First-principles data

Crystal & Symmetry & Case & Functional & Donor ionisation energy E$_C$ − E$_D$ calculated with DD-RSH-CAM [eV] & Defect acceptor level above the VBM (DD-RSH-CAM) [eV] & DD-RSH-CAM depth of the defect's deepest level from the nearer band edge [eV] \\
\hline
zinc blende ZnS & #216 & N atom occupying a S lattice site (N$_\text{S}$) & the study of a defect in DD-RSH-CAM (in r2SCAN's lattice) & 3.50 & 0.90 & 0.90 \\